Simulation summary

DFT (r2SCAN) predicts that Sb3Al3N2As4 [P3m1] has a density of states within about 0.4 eV of the Fermi level of 0.235 states/eV per atom.

GFN1-xTB (tight binding) predicts that TiMoS2Se2 [P3m1] (+1% uniaxial strain along [11-20]) (remark: doubtful: it relaxed to a cell whose proportions differ from the given one's by over 8%) has a density of states within about 0.4 eV of the Fermi level of 0.459 states/eV per atom, an energy relative to the unstrained cell of 0.725 meV/atom and a uniaxial stress, positive in tension of 1.067 GPa.

GFN1-xTB (tight binding) gives Mo6AgS8 [R-3] (+1.5% uniaxial strain along [1-100], other dimensions held) a density of states within about 0.4 eV of the Fermi level of 0.770 states/eV per atom, an energy relative to the unstrained cell of 1.071 meV/atom and a uniaxial stress, positive in tension of 1.107 GPa.

DFT (LDA) gives Mo2KO4 [Fd-3m] (remark: not the ground state; doubtful) a density of states within about 0.4 eV of the Fermi level of 1.062 states/eV per atom and a spin polarisation near the Fermi level of 24.82 %.